DFT results

crystal & system & functional & remark & solute binding energy relative to a substitutional site in bulk MoSi2, negative if bound [eV] \\
\hline
S replacing Si at the (114)[1-10] STGB in C11b MoSi2 & replacing Si at the most open boundary site, coverage of one solute atom per 0.81 nm² & r²SCAN & not checked against measurements & -1.34 \\